First-principles data

With r²SCAN+rVV10, we obtain for the reaction PH3(g) + H* → PH2* + H2(g) (exchange with a surface group; the two bonds swap partners) at a surface Ge atom on H-covered Ge(110) (1.36 nm² slab cell) a length of the new P-Ge bond in the product of 2.35 Å.